{"compound": "ZnSnO2", "space_group": "P4mm", "method": "LDA", "remark": "doubtful", "direction-averaged hole mass mh (harmonic mean) [m_0]": 0.837}
{"compound": "AlInHgTe4", "space_group": "I-4", "method": "PBE+D3(BJ)", "direction-averaged hole mass mh (harmonic mean) [m_0]": 0.203}
{"compound": "Sn3S5Se", "space_group": "P3m1", "system": "-1.5% uniaxial strain along [0001]", "method": "PBE+D3(BJ)", "direction-averaged hole mass mh (harmonic mean) [m_0]": 0.644, "strain energy Es [meV per atom]": 0.681, "uniaxial stress (tension positive) [GPa]": -0.459}
{"compound": "In2Sc2YN5", "space_group": "Imm2", "system": "(001) biaxial strain, ε = +1%", "method": "optB88-vdW", "remark": "doubtful", "direction-averaged hole mass mh (harmonic mean) [m_0]": 0.325}
{"compound": "Ga2AlPAs2", "space_group": "P3m1", "method": "GGA-PBEsol", "direction-averaged hole mass mh (harmonic mean) [m_0]": 0.145, "Voigt–Reuss–Hill shear modulus [GPa]": 44.57, "Hill Young's modulus EH [GPa]": 111.7, "C11 [GPa]": 143.8, "C12 [GPa]": 46.57}
{"compound": "YScInN3", "space_group": "P3m1", "method": "r²SCAN", "remark": "doubtful", "direction-averaged hole mass mh (harmonic mean) [m_0]": 0.434}
{"compound": "SnZrSr2O6", "space_group": "C2/m", "method": "r2SCAN+rVV10", "remark": "doubtful", "direction-averaged hole mass mh (harmonic mean) [m_0]": 2.086}
{"compound": "AlCd2AgTe4", "space_group": "Amm2", "method": "r²SCAN", "direction-averaged hole mass mh (harmonic mean) [m_0]": 0.280, "energy difference ΔE with respect to the Pmm2 ordered configuration [meV per atom]": -15.22}
{"compound": "Ti2ZrSr3O9", "space_group": "P-3m1", "system": "(11-20) biaxial strain, ε = -0.75%", "method": "GGA-PBEsol", "direction-averaged hole mass mh (harmonic mean) [m_0]": 1.193, "strain energy Es [meV per atom]": 1.683, "average in-plane stress (σxx + σyy)/2 (tensile > 0) [GPa]": -2.632}
{"compound": "Li2TaNbO6", "space_group": "C2", "system": "-1.5% biaxial strain in the (001) plane", "method": "GGA-PBE", "remark": "doubtful", "direction-averaged hole mass mh (harmonic mean) [m_0]": 1.496}
{"compound": "GeBi2Te4", "system": "nanosheet", "method": "GLLB-SC", "direction-averaged hole mass mh (harmonic mean) [m_0]": 0.656}
{"compound": "aluminum orthoniobate (AlNbO4)", "space_group": "P-4m2", "method": "optB86b-vdW", "remark": "doubtful", "direction-averaged hole mass mh (harmonic mean) [m_0]": 1.072}
{"compound": "hafnium(IV) selenide (HfSe2)", "system": "nanosheet", "method": "revPBE", "direction-averaged hole mass mh (harmonic mean) [m_0]": 0.161}
{"compound": "W2Se3S", "space_group": "Cm", "method": "GFN1-xTB (tight binding)", "direction-averaged hole mass mh (harmonic mean) [m_0]": 0.693}
{"compound": "CuPt-ordered AlInP2", "space_group": "R3m", "system": "-3.6% (0001) biaxial strain, out-of-plane dimension fixed", "method": "GGA-PBEsol", "direction-averaged hole mass mh (harmonic mean) [m_0]": 0.272, "strain energy Es [meV per atom]": 36.80, "average in-plane stress (σxx + σyy)/2 (tensile > 0) [GPa]": -7.690}
{"compound": "berlinite aluminium orthophosphate", "space_group": "P3121", "method": "LDA", "remark": "doubtful", "direction-averaged hole mass mh (harmonic mean) [m_0]": 3.724}
{"compound": "YIn2GaO6", "space_group": "R3", "method": "GGA-PBE", "direction-averaged hole mass mh (harmonic mean) [m_0]": 1.931}
{"compound": "PbCdS2", "space_group": "P3m1", "system": "at 0.5 GPa", "method": "GLLB-SC", "remark": "doubtful", "direction-averaged hole mass mh (harmonic mean) [m_0]": 0.843}
{"compound": "In3AlO6", "space_group": "R3", "system": "+1.5% shear strain between [11-20] and [0001]", "method": "GGA-PBE", "remark": "doubtful", "direction-averaged hole mass mh (harmonic mean) [m_0]": 2.613}
{"compound": "yttrium orthoniobate (YNbO4)", "space_group": "P-4m2", "method": "PW91", "direction-averaged hole mass mh (harmonic mean) [m_0]": 1.395}
{"compound": "Mo2TlScO8", "space_group": "P-3m1", "system": "+2.4% uniaxial deformation along [0001]", "method": "LDA", "remark": "doubtful", "direction-averaged hole mass mh (harmonic mean) [m_0]": 2.656}
{"compound": "Sn2MgCd3O8", "space_group": "Pm", "system": "(100) biaxial strain, ε = +2%", "method": "PW91", "remark": "doubtful", "direction-averaged hole mass mh (harmonic mean) [m_0]": 3.663}
{"compound": "MgKP", "space_group": "P4/nmm", "method": "PBEsol+D3(BJ)", "direction-averaged hole mass mh (harmonic mean) [m_0]": 0.714}
{"compound": "ZrTiO4", "space_group": "P-4m2", "system": "at 8 GPa", "method": "GGA-PBE", "remark": "doubtful", "direction-averaged hole mass mh (harmonic mean) [m_0]": 1.518}